[HSE06 ΔSCF on r²SCAN+rVV10 geometries] hydroxylated monoclinic ZrO2(-111) surface (4.5 bridging OH/nm²), surface Zr atom (bonded to 6 O, and to F of the adsorbate; 1.6 Å below the adsorbate-free surface's top heavy atom) beside intact adsorbed BF3, 0.75 nm⁻² coverage (remark: its lab check passed, but had no case like this; a bond of the surface opens; less sure for a transition metal in a compound): Zr 3d5/2 CLS relative to the substrate component = 0.28 eV